Calculated properties

| Compound | Space group | System | Functional | Remark | Result |
|---|---|---|---|---|---|
| scandium trialuminide (Al3Sc) | Pm-3m | Zr replacing Al at the coherent twin interface with (111) twin plane | RPBE on r²SCAN geometries | not checked against measurements | segregation energy (on the site nearest the fault plane, negative if bound) 0.039 eV; segregation energy (on the lowest site near the fault, negative if bound) -0.070 eV |
| elemental silicon (Si) | Fd-3m | O in an interstitial site at the coherent twin boundary with (111) twin plane, charge 0 | HSE06 on r²SCAN geometries (VASP) | not checked against measurements | segregation energy (on the lowest site in the fault, negative if bound) -0.017 eV |
| one silver atom substituting for nickel in the uppermost plane of the nickel-terminated (100) face of delta-Ni2Si | - | axes b < a < c | r²SCAN+rVV10 on rescaled rev-vdW-DF2 geometries | the same calculation in rev-vdW-DF2 missed its lab check on pure metals | segregation energy (from the like site 4.4 Å deep, negative if this site is favored) -1.48 eV |
| single C_Si defect 3.0 Å beneath the Si-terminated NiSi2(111) surface | - | C relaxes off the site | RPBE on rescaled rev-vdW-DF2 geometries | the same calculation in rev-vdW-DF2 missed its lab check on pure metals; a whole plane shifted sideways, so it may depend on the slab's size; reference state: a whole plane shifted sideways, so it may depend on the slab's size | segregation energy (from the like site 4.6 Å deep, negative if this site is favored) -0.12 eV |